We ran r²SCAN on Sr3Co4Ga4 intermetallic [I-43m, No. 217] and found that its heat of formation is -0.2 eV atom⁻¹.
When strontium iridium zinc antimonide (Sr2Ir4ZnSb3) [P-4m2, No. 115] is calculated with r²SCAN, the shear modulus of elasticity is 37.2 GPa, the Young's modulus E is 101 GPa, the Poisson's ratio is 0.36, the mass density is 10.8 g cm⁻³, the bulk modulus of elasticity is 124 GPa and the universal elastic anisotropy index is 0.35.
When Zn3InAlSe6 [R3] is calculated with r2SCAN+rVV10, the B0 is 47 GPa.
We ran r²SCAN on Sc4RuPd2Sn intermetallic [R-3m, No. 166] and found that its ⟨V_Bader⟩(Sc) is 11.1 Å3, its ⟨V_Bader⟩(Ru) is 26.2 Å3, its ⟨V_Bader⟩(Pd) is 24.6 Å3 and its ⟨V_Bader⟩(Sn) is 29.2 Å3.